[r2SCAN+D3(BJ)-ATM] GeO4Si(010) slab (P2_1/c, no. 14), 4.4 Å film: ionisation energy = 9.1 eV